NiAu2 [C2/m], (001) surface, 13.4 Å film
functional: r2SCAN
remark: doubtful
work function: 4.89 eV